Calculated properties

Formula  Symmetry  System  Method  Remark  Result
a-GaZnO (Ga:Zn = 5:1)  -  Zn atom (bonded to 3 O; to 4 O without the defect; 3.18 Å from the defect) at interstitial H (charge -1; as a hydroxyl; nearest metals Ga at 2.5 Å, Ga at 2.6 Å, Ga at 2.6 Å, Ga at 2.7 Å and Ga at 2.8 Å)  LAK on r2SCAN geometries  such values missed their lab check; a learned potential made the glass; metals trap two of the electrons, and in HSE06 such forms are almost never as stable as charge +1  ⁶⁷Zn C_Q 45.9 MHz
monoclinic zirconium oxide  -  C_i, charge -1, spin 1/2, about C1 symmetry, nucleus: Zr with 7 O at 2.13 to 2.33 Å and 1 C at 2.19 Å, 2.19 Å from the atom with the most spin  HSE06  this charge is never the stable one; the isotropic part is numerically unsure by about 3 MHz; the isotropic part lacks core polarization  ⁹¹Zr Fermi contact term A_iso -8.82 MHz
F on Te's site in free-standing monolayer 2H-MoTe2  -  -  r2SCAN+rVV10  a lower bound, as the guest's own compounds aren't counted; not checked against measurements  E_f (q = 0, Mo-rich, μ_F from F2 gas) -1.61 eV; E_f (q = 0, Te-rich, μ_F from F2 gas) -1.28 eV
a free-standing (001) film of 6 cation layers cut from θ (C2/m) Al2O3  -  indexed on a 11.8 × 2.9 × 5.6 Å cell, 2×1 cell, with 2 NH3 taken up on each face per 34 Å² cell  r2SCAN+rVV10  not checked against measurements  vertical distance from cation layer 1 to cation layer 2, counted from the surface and averaged over the upper and lower faces 2.607 Å; vertical distance from cation layer 2 to cation layer 3, counted from the surface and averaged over the upper and lower faces 2.840 Å; vertical distance from cation layer 3 to cation layer 4, counted from the surface and averaged over the upper and lower faces 2.607 Å
reactant complex of the gas-phase reaction Si(CH3)3(NHSi(CH3)3) + B(OH)(OSiH3)2 → Si(CH3)3(OB(OSiH3)2) + Si(CH3)3(NH2)  -  singlet; second reactant: a molecular model of boron's hydroxyl; surface modeled: silica  ωB97X-D3(BJ)  -  silicon–nitrogen distance for the bond that the reaction cleaves 1.75 Å; Mayer bond order of the Si–N bond broken in the reaction 0.99; hydrogen–oxygen distance for the bond that the reaction cleaves 0.99 Å; Mayer bond order of the H–O bond broken in the reaction 0.84; Si–O separation for the bond created by the reaction 3.66 Å; Mayer bond order of the new Si–O bond made by the reaction 0.02
a free-standing (0001) film of 3 cation layers cut from wurtzite (P63mc) GaN  -  bare, faces named by its polarization as cut  LDA on r2SCAN+rVV10 geometries  not checked against measurements; the film left that phase as it relaxed, and what it became depends on the search  surface excess energy per unit area relative to the parent crystal, averaged over both sides 1.872 J/m^2; total energy with respect to the bulk wurtzite structure (space group P63mc) 684.0 meV per cation; vacuum-level shift on going from the negatively to the positively polarised face 0.00 eV
the gas-phase dissociation AlBr2I⁺ → AlBrI⁺ + Br  -  -  ωB97M-V//ωB97X-D3(BJ)  not checked against measurements  dissociation energy at 0 K 1.64 eV
unsupported (110) nanosheet comprising 3 cationic layers of orthorhombic Pbcn-HfO2  -  indices based on a 4.9 × 5.7 × 5.2 Å unit cell, bare surfaces  r2SCAN+rVV10  not checked against measurements; the k-mesh can miss a band edge  VBM depth below the mean vacuum level of the two faces 6.84 eV; electron affinity averaged over both surfaces 1.98 eV; computed energy band gap (counting any surface states) 4.86 eV
anosovite-type tritantalum pentanitride  -  Ru_Ta, 8f site, 6-fold N coordination, ⟨d⟩ = 2.09 Å  HSE06  -  nearest-neighbour Ru–N distance, charge state +3 1.94 Å; off-centre displacement of the Ru atom at charge +3 0.13 Å; nearest-neighbour Ru–N distance, charge state 0 1.92 Å; off-centre displacement of the Ru atom at charge 0 0.04 Å; nearest-neighbour Ru–N distance, charge state -1 1.99 Å; off-centre displacement of the Ru atom at charge -1 0.07 Å
Ni3Al  Pm-3m  interstitial H, most stable site, H next to 6 Ni  r²SCAN  run without spin, though r2SCAN would give the crystal moments; rough, from a coarse k-mesh  relaxation volume 2.0 Å^3
process AlHCl(g) + e⁻ → AlCl(g) + H⁺(g) + 2e⁻  -  -  PBE0-D3(BJ)//ωB97X-D3(BJ)  not checked against measurements  thermochemical threshold at 0 K 15.18 eV
α-cristobalite SiO2(101) surface with 4.9 single silanol groups per nm²  -  surface O atom (bonded to H and Si, and to Hf of the adsorbate; level with the adsorbate-free surface's top heavy atom) beside the adsorbed product of the step O-Hf(NEtMe)3* + H2O → O-Hf(NEtMe)2(OH)* + HNEtMe (earlier: Hf(NEtMe)4 binds at O-H and loses NEtMe as HNEtMe), surface coverage 0.61 nm⁻²  PBEsol ΔSCF on r2SCAN+rVV10 geometries  its lab check passed, but had no case like this; the product may have lower forms  O 1s binding energy (referenced to the vacuum level of the adsorbate-free surface, calibrated to one measured line) 538.84 eV; O 1s binding energy shift relative to the substrate peak 0.90 eV
isolated Cu adatom on a pseudomorphic Co monolayer on Ru(0001)  -  -  transition-state theory on PBEsol  not checked against measurements; the added element's arrangement is assumed; only a scale, as the barrier is under 3 kT  Γ_hop per path in the easiest direction at 100 °C 1.1e+11 s⁻¹; Γ_hop per path in the easiest direction at 250 °C 2.7e+11 s⁻¹; Γ_hop per path in the easiest direction at 400 °C 4.3e+11 s⁻¹
WF5/t-WSi2(112) (Si-terminated)  -  -  detailed balance with unit sticking on rev-vdW-DF2  this method missed its lab check on binding energies; some starts fell apart, so it may be short-lived  log10 of the thermal desorption rate constant k_des in s⁻¹ at 200 °C -6.4; log10 of the thermal desorption rate constant k_des in s⁻¹ at 300 °C -2.1; log10 of the thermal desorption rate constant k_des in s⁻¹ at 400 °C 0.9
Ta2Be17  R-3m  r2SCAN lattice parameters and atomic positions  r²SCAN  -  average Fermi velocity 6.39 ×10⁵ m/s
surface reaction OH(ads) → H(ads) + O(ads) on Ni/Si-terminated NiSi(111)  -  -  harmonic transition-state theory on r2SCAN+rVV10//rev-vdW-DF2  the same calculation in rev-vdW-DF2 missed its lab check on barriers  decadic logarithm of the forward rate coefficient in s⁻¹ at 200 °C 3.1; decadic logarithm of the forward rate coefficient in s⁻¹ at 300 °C 4.6; decadic logarithm of the forward rate coefficient in s⁻¹ at 400 °C 5.8; base-10 logarithm of the per-site reverse rate constant in s⁻¹ at 300 °C and unit coverages -0.3
process InHCl(g) + e⁻ → InCl(g) + H⁺(g) + 2e⁻  -  -  PBE0-D3(BJ)//ωB97X-D3(BJ)  not checked against measurements  thermochemical threshold at 0 K 14.42 eV
wurtzite AlN alloyed with Mg and Hf at 25% and 25% of the cation sites, respectively  -  cell and ions relaxed to zero stress, single Al24Mg12Hf12N48 SQS cell  LDA  -  piezoelectrically stiffened longitudinal sound velocity along the c axis 6.48 km s⁻¹
a-InGaZnO (In:Ga:Zn = 1:2:1)  -  O atom (bonded to 2 Ga and 1 Zn; to 2 Ga and 2 Zn without the defect; 3.55 Å from the defect) at an O vacancy holding one H (charge -1; as H on metal; the missing O was bonded to 1 In, 2 Ga and 1 Zn; nearest metals Ga at 1.6 Å, In at 1.8 Å, Ga at 2.1 Å, Zn at 2.6 Å and Zn at 3.6 Å)  r²SCAN  not checked against measurements; a learned potential made the glass; metals trap two of the electrons, and in HSE06 such forms are almost never as stable as charge +1; without the cell's charged background, about 0.2 eV higher per unit of positive charge; with the core hole its sign may differ  initial-state oxygen 1s core-electron binding energy minus its mean value in the film without defects -0.19 eV; initial-state contribution to the O 1s binding energy shift, referenced to the same atom with no defect present -0.20 eV
reaction of HF with the SiF2O(SiH2O) ring (a cluster representing strained SiO2) in water that breaks the Si–O bond of SiF2-O  -  3 extra explicit H2O, [etchant] = 1 M, associative pathway  ωB97M-V/SMD//B3LYP-D4  this method missed its lab check; the change with temperature is unreliable; rough, as its top isn't a saddle  Gibbs free energy barrier at 80 °C (largest rise from the reactants or any preceding minimum) 41.8 kJ mol⁻¹; base-10 logarithm of the per-bond Eyring rate in s⁻¹ at 80 °C and an etchant concentration of 1 mol L⁻¹ 6.7
cubic zirconium mononitride  -  W_Zr  r²SCAN  not checked against measurements  isotropic elastic dipole (positive for lattice expansion) -7.2 eV
isolated Co adatom on Co(0001) with 0.25 ML of Si substituted into the surface layer  -  -  transition-state theory on r2SCAN+rVV10 with RPBE's prefactor  not checked against measurements; the added element's arrangement is assumed  Γ_hop per path in the easiest direction at 25 °C 1.7e+10 s⁻¹; Γ_hop per path in the easiest direction at 100 °C 4.9e+10 s⁻¹
gaseous WOF4  -  -  ωB97X-D3(BJ)  -  permanent dipole moment 0.39 D
clean Si(001)-2×1, with one Ge atom just under the site  -  reaction GeH4(g) → GeH3* + H* (dissociative adsorption) at the two atoms of one dimer (bare Si and bare Si), 2.36 nm² cell  RPBE//r2SCAN+rVV10  r2SCAN+rVV10 missed its lab check on barriers  Ea from the adsorbed state 0.34 eV; relative energy of the transition state (zero = separated reactants) 0.29 eV; reverse activation energy 2.10 eV
tantalum heminitride (Ta2N)  P-31m  diffusion of interstitial Si  optB86b-vdW on r2SCAN geometries  not checked against measurements  migration barrier within the (001) plane 2.01 eV; migration barrier in all three dimensions 2.93 eV; solution energy at the highest saddle point, relative to bulk Si 6.21 eV; energy of the true interstitial relative to the lowest-energy configuration, in which it occupies a host site 0.33 eV; activation energy for migration as a true interstitial, with no stop on a host atom's site 1.69 eV
Ag at the symmetric Σ11 (113)[1-10] tilt GB in face-centered cubic Ir  -  substitutional at Ir site, 1.17 solute atoms/nm²  PBEsol + Landauer transport  the same calculation in r2SCAN missed its lab check on pure metals' clean boundaries; may not be converged  RA_doped − RA_clean 0.065 fΩ m²; specific resistance 0.344 fΩ m²; electron reflection coefficient R (mean) 41.4 %; area-normalized Landauer conductance 1.203 ×10¹⁵ S/m²
LaCl2⁺ + H + 2e⁻ channel in electron ionization of gaseous LaHCl2  -  -  PBE0-D3(BJ)//ωB97X-D3(BJ)  not checked against measurements  thermochemical threshold at 0 K 8.71 eV
Hf5Sn3  P6_3/mcm  r2SCAN lattice parameters and atomic positions  LAK  -  product of bulk resistivity and electron mean free path for current along a, with constant mean free path 36.2 ×10⁻¹⁶ Ω m²; ρ₀λ product along c (constant mean free path approximation) 18.1 ×10⁻¹⁶ Ω m²; ρ×λ figure of merit (constant mean free path, from the isotropic average of the conductivity tensor) 27.2 ×10⁻¹⁶ Ω m²
silicon carbodiimide nitride (Si2CN4)  Aea2  As_i  DD-RSH-CAM  -  nearest-neighbour As–C distance, charge state -3 1.97 Å
bare TiN(100)  -  F atom (bonded to B, and to Ti of the surface; one of 2 alike) of intact adsorbed BF3, coverage 0.86 per nm²  PBEsol ΔSCF on r2SCAN+rVV10 geometries  not checked against measurements  F 1s binding energy shift relative to F bonded to B in gas-phase BF3 (work function of the adsorbate-free surface added) -5.03 eV
low-density amorphous InGaZnO4 (4.75 g/cm³)  -  O atom (bonded to 2 Ga and 1 Zn; 2.74 Å from the defect) at interstitial H (charge -1; as a hydroxyl; nearest metals Zn at 2.5 Å, In at 2.8 Å, Ga at 2.9 Å, In at 2.9 Å and Ga at 3.5 Å)  r²SCAN  not checked against measurements; a learned potential made the glass; it may ionize in a larger cell; metals trap two of the electrons, and in HSE06 such forms are almost never as stable as charge +1; includes a lasting rearrangement of the glass; without the cell's charged background, about 0.2 eV higher per unit of positive charge; with the core hole its sign may differ  initial-state oxygen 1s core-electron binding energy minus its mean value in the film without defects 0.31 eV; initial-state contribution to the O 1s binding energy shift, referenced to the same atom with no defect present 0.10 eV
2H-MoSe2 (P63/mmc) substitutionally doped with arsenic to 3.2×10²⁰ cm⁻³ (1% of the selenium sites)  -  bulk layered host at its undoped r2SCAN+rVV10 lattice constants, regularly spaced neutral dopants, without spin-orbit effects  r2SCAN on r2SCAN+rVV10 geometries  the same calculation in HSE06 missed its lab check  conductivity effective mass along c for the undoped host with rigid bands at the same hole concentration 1.24 m_0; conductivity effective mass perpendicular to c for the undoped host with rigid bands at the same hole concentration 0.864 m_0